Q: What does HSE06 on r²SCAN geometries give for an O atom (of a hydroxyl; neighbours In at 2.24 Å (which has 6 O), In at 2.26 Å (6 O), In at 2.27 Å (6 O); H at 0.996 Å; 1.0 Å from the defect) at interstitial H (charge -1; as a hydroxyl; nearest metals In at 2.9 Å, In at 2.9 Å, In at 2.9 Å, In at 3.0 Å and In at 3.0 Å) in amorphous form of In2O3 (remark: such values missed their lab check; a learned potential made the glass; it may ionize in a larger cell; metals trap two of the electrons, and in HSE06 such forms are almost never as stable as charge +1; includes a lasting rearrangement of the glass)?
A: The ¹⁷O NMR quadrupolar coupling parameter C_Q is -5.02 MHz and the EFG tensor asymmetry is 0.16.

Task: estimate the HSE06 on r²SCAN geometries result for an O atom (bonded to 1 In and 2 Ga; 3.89 Å from the defect) at an O vacancy holding one H (charge -1; as H on metal; the missing O was bonded to 2 In and 1 Ga; nearest metals In at 2.0 Å, In at 2.0 Å, In at 3.4 Å, In at 3.4 Å and In at 3.5 Å) in In-Ga-O in the amorphous phase (In:Ga at. ratio 3:1) (remark: such values missed their lab check; a learned potential made the glass; metals trap two of the electrons, and in HSE06 such forms are almost never as stable as charge +1).
Answer: ¹⁷O NMR quadrupolar coupling parameter C_Q 5.20 MHz